Simulation summary

BEEF-vdW run on cubic BAs (F-43m), P substituting for B, 1 in 27 (remark: doubtful) finished: substitutional energy = 3.34 eV
optPBE-vdW run on ZnCo2Zr (Fm-3m), Mn_Co center, 1 in 16 finished: substitutional energy = 0.96 eV
r2SCAN meta-GGA run on InAgCa2 (Fm-3m), Hg_Ag center, 1 in 8 finished: substitutional energy = -0.68 eV
r2SCAN meta-GGA run on VTi5C2N4 (Cm), Hf_Ti center (site 4 of 5), 1 in 15 (remark: doubtful) finished: substitutional energy = 0.11 eV